Computed values

When C12H12N6O8 (P2_1/c) is calculated with r²SCAN+rVV10 shifted to the HSE06 gap, the refractive index at 589 nm (at 45° from a) is 1.56, the refractive index at 589 nm (at 36° from c) is 1.93 and the refractive index at 589 nm (along b) is 2.04.
We ran r²SCAN+rVV10 shifted to the HSE06 gap on C18H15Cl3PSb (P-1) and found that its refractive index at 589 nm (at 24° from a) is 1.94, its refractive index at 589 nm (at 16° from c) is 2.01 and its refractive index at 589 nm (at 32° from b) is 2.03.
We ran r²SCAN shifted to the HSE06 gap on O3 Si1 Sr1 (Pna2_1) and found that its refractive index at 589 nm (along a) is 1.57, its refractive index at 589 nm (along b) is 1.56 and its refractive index at 589 nm (along c) is 1.54. Measurements on O3 Si1 Sr1 (hexagonal O3 Si1 Sr1) find a refractive index of 1.596 (single crystal, at 656.3 nm, in the basal plane) and a refractive index of 1.634 (single crystal, at 656.3 nm, along c).
When Ge1 Sb2 Sr5 (Pnma) is calculated with r²SCAN+rVV10 shifted to the HSE06 gap, the refractive index at 589 nm (along a) is 3.93, the refractive index at 589 nm (along b) is 3.60 and the refractive index at 589 nm (along c) is 4.14.
We ran r²SCAN+rVV10 shifted to the HSE06 gap on Ba1 Np1 S4 Tl1 (I4mm) and found that its refractive index at 589 nm (across c) is 2.92 and its refractive index at 589 nm (along c) is 3.15.
We ran r²SCAN+rVV10 shifted to the HSE06 gap on Ba1 Cl8 Na2 Np1 (P2/m) and found that its refractive index at 589 nm (at 39° from c) is 1.72, its refractive index at 589 nm (along b) is 1.74 and its refractive index at 589 nm (at 40° from a) is 1.77.
We ran r²SCAN+rVV10 shifted to the HSE06 gap on Mo1 S4 Se2 W2 (P3m1) and found that its refractive index at 589 nm (across c) is 4.79 and its refractive index at 589 nm (along c) is 3.05.
When Cs2 La1 S4 Tb1 (P2/m) is calculated with r²SCAN+rVV10 shifted to the HSE06 gap, the refractive index at 589 nm (perpendicular to the ab plane) is 2.21, the refractive index at 589 nm (along b) is 2.29 and the refractive index at 589 nm (along a) is 2.30.